Computed values

| Formula | Symmetry | System | Theory | Remark | Result |
|---|---|---|---|---|---|
| zinc-blende GaAs | - | complex formed by the As vacancy and Be incorporated on the Ga sublattice (V_{As}–Be_{Ga}), total magnetic moment 0 μB for q = +2 and 1 μB for q = +1 | DD-r²SCAN | one charge is never the lowest (negative U) | generalised configuration coordinate offset ΔQ between the +2 and +1 charge states 5.00 amu^½ Å; maximum ionic displacement between the +2 and +1 charge states 0.33 Å |
| V_As near the Al0.25Ga0.75As/GaAs(001) interface, with the Al0.25Ga0.75As pseudomorphic | - | 6.4 Å into the GaAs from interface 1, site bonded to 4 Ga | HSE06 | one site in one model; this method missed its lab check; includes rebonding | mass-weighted structural difference between the equilibrium geometries in charge states +1 and -1 14.2 amu^½ Å |
| monoclinic HfO2 | P21/c | complex formed by the O vacancy and Si incorporated on the Hf sublattice (V_{O}–Si_{Hf}), at the O site with 3 Hf neighbors (average distance 2.08 Å), spin moment 1 μB in the +1 charge state and 0 μB in the 0 charge state, with the +1 charge state in a metastable structure | r²SCAN | one charge is never the lowest (negative U) | generalised configuration coordinate offset ΔQ between the +1 and 0 charge states 3.23 amu^½ Å; maximum ionic displacement between the +1 and 0 charge states 0.33 Å |
| 4H-SiC | P63mc | B on C's site next to interstitial H, on the quasi-cubic site of C, net spin 1 μB at charge -1 and 0 μB at charge -2 | HISS | one charge is never the lowest (negative U); the pair isn't bound at some charges | generalised configuration coordinate offset ΔQ between the -1 and -2 charge states 1.67 amu^½ Å; maximum ionic displacement between the -1 and -2 charge states 0.87 Å |
| wurtzite ZnO | P63mc | Pb on Zn's site, net spin 1 μB at charge +1 and 0 μB at charge 0 | DD-r²SCAN | - | generalised configuration coordinate offset ΔQ between the +1 and 0 charge states 1.92 amu^½ Å; maximum ionic displacement between the +1 and 0 charge states 0.23 Å |
| MgO | Fm-3m | Cu on Mg's site, net spin 2 μB at charge +1 and 1 μB at charge 0 | DD-r²SCAN | - | generalised configuration coordinate offset ΔQ between the +1 and 0 charge states 1.34 amu^½ Å; maximum ionic displacement between the +1 and 0 charge states 0.15 Å |
| wurtzite AlN | P63mc | Si on Al's site next to a vacancy of N, net spin 1 μB at charge -1 and 0 μB at charge -2, in a metastable form at charge -1 | HISS | one charge is never the lowest (negative U) | generalised configuration coordinate offset ΔQ between the -1 and -2 charge states 2.76 amu^½ Å; maximum ionic displacement between the -1 and -2 charge states 0.38 Å |
| HfZrO4 | Pc | Au incorporated on the Hf sublattice (Au_{Hf}), total magnetic moment 0 μB for q = +1 and 1 μB for q = 0 | HSE06 | - | generalised configuration coordinate offset ΔQ between the +1 and 0 charge states 4.33 amu^½ Å; maximum ionic displacement between the +1 and 0 charge states 0.51 Å |